{"formula": "InGaP2", "sg": "P3m1", "case": "(11-20) surface, 6.0 Å film", "xc": "DFT-PBEsol", "surface energy per unit area [J/m²]": 0.68}
{"formula": "trigonal InAl2BP4(11-20) slab", "sg": "P3m1", "case": "t_film = 7.5 Å", "xc": "PBEsol+D3", "remark": "doubtful: it includes the strain energy of another functional's geometry", "surface energy per unit area [J/m²]": 0.63}
{"formula": "In5GaTe2Se4", "sg": "Cm", "case": "sheet, 1 layer", "xc": "PBE+D3(BJ)", "nearest-neighbor distance averaged over all atoms [angstrom]": 2.665, "vertical distance between the top and bottom atoms [angstrom]": 5.616, "unit-cell edge length a [angstrom]": 4.085, "lattice parameter b [angstrom]": 21.15}
{"formula": "monoclinic zinc tungsten oxide (ZnWO4)", "sg": "P2/c", "case": "(010) face, t_film = 5.8 Å", "xc": "vdW-DF-cx", "E_vac − E_CBM [eV]": 3.95}
{"formula": "Pt", "sg": "Fm-3m", "case": "neutral O interstitial, 27-atom cell", "xc": "DFT-r2SCAN", "DOS within ~0.4 eV of E_F [states/eV per atom]": 1.315}
{"formula": "orthorhombic In2GaP3", "sg": "Imm2", "case": "neutral indium antisite on the gallium site (InGa), 30 atoms per supercell", "xc": "DFT-r2SCAN", "mean outward NN displacement Δr around the defect [angstrom]": 0.146, "largest host-atom relaxation distance [angstrom]": 0.154}
{"formula": "monoclinic ordered Ge1.5Si1.5N4", "sg": "Cc", "xc": "DFT-PBE", "unit-cell edge length a [angstrom]": 8.048, "lattice parameter b [angstrom]": 13.90, "lattice parameter c [angstrom]": 5.827, "conventional unit cell angle β [deg]": 90.83}
{"formula": "orthorhombic GaAl2Sb3(010) slab", "sg": "Imm2", "case": "t_film = 6.6 Å", "xc": "DFT-PBE", "E_vac − E_CBM [eV]": 4.66}